We ran DFT-r2SCAN on Mg substituting for Al at the Σ3 (112)[1-10] symmetric tilt grain boundary in RuAl with the CsCl structure (segregation site: most compressed Al, boundary area per solute atom = 0.87 nm²) (remark: not checked against measurements; the host has moments that may be an artifact) and found that its segregation energy E_seg (zero: solute substituting in bulk RuAl, negative: bound) is -0.13 eV.
When Mn substituting for Ru at the RuAl(110)/N-terminated TiN(111) coincidence interface (one solute per 1.64 nm² of interface, lattice-matched at 13:21 surface cells with a 11.3° twist, mismatch strain of 1.7% and -1.2% taken up by TiN) is calculated with DFT-PBEsol (remark: not checked against measurements; an idealized interface, with no sites tried inside the TiN), the minimum segregation energy over all sites, relative to a substitutional site in bulk RuAl (negative if bound) is -0.74 eV.